First-principles data

bare amorphous Al2O3, C atom (bonded to 3 H and C) of intact adsorbed acetic acid, coverage 0.90 per nm²; PBEsol ΔSCF on r2SCAN+rVV10 geometries (remark: one small patch, and a learned potential made the glass; at best metastable, as a reacted form is lower); core-level C 1s binding energy (from the vacuum level of the adsorbate-free surface, calibrated to one measured line): 291.84 eV
OH/H-terminated Si(100)-(2×1) (one of each per dimer, all OH on the same side of the dimer row), C atom (in COS; bonded to O and S, and to Si of the surface) of reacted COS (inserted into a surface Si-Si bond), θ = 0.85 nm⁻²; PBEsol ΔSCF on r2SCAN+rVV10 geometries (remark: its lab check passed, but had no case like this; the surface is metastable, as it has a lower form; other products may be lower; less sure, as electrons probably drifted into a level that the hole pulls down); core-level C 1s binding energy (from the vacuum level of the adsorbate-free surface, calibrated to one measured line): 290.56 eV
bare Co(0001) surface, C atom (bonded to H, 2 C and Mo, and to Co of the surface) of intact adsorbed Mo(C6H6)2, θ = 1.19 nm⁻²; r2SCAN ΔSCF on r2SCAN+rVV10 geometries (remark: its lab check passed, but had no case like this; partly dissociated, with a bond stretched by over 18%); core-level C 1s binding energy (from the Fermi level, calibrated to one measured line): 284.12 eV
fluorinated (-111) surface of monoclinic HfO₂ with 18.3 F atoms per nm², C atom (bonded to 2 O and C) of intact adsorbed EtCOOH, θ = 0.76 nm⁻²; PBEsol ΔSCF on r2SCAN+rVV10 geometries (remark: its lab check passed, but had no case like this; the surface is metastable, as it has a lower form; a bond of the surface opens; less sure, as electrons probably drifted into a level that the hole pulls down); core-level C 1s binding energy (from the vacuum level of the adsorbate-free surface, calibrated to one measured line): 295.79 eV